monoclinic LaTaN2O (P21/m, #11), substitutional C impurity at the N site (4-fold site), 1 in every 12 substituted / r2SCAN+D3(BJ) (remark: doubtful) / calculated width of the largest electronic gap close to EF: 1.359 eV; vs observed: undoped LaTaN2O (perovskite): optical gap 2.0 eV (powder, from absorption onset wavelength, diffuse reflectance)
orthorhombic MgCd2ZnTe4 (magnesium cadmium zinc telluride) (Pmm2, #25), substitutional Be impurity at the Mg site, 1 in every 4 substituted / r2SCAN+rVV10 / calculated width of the largest electronic gap close to EF: 1.710 eV / calculated HOMO-LUMO energy gap ΔEHL: 1.710 eV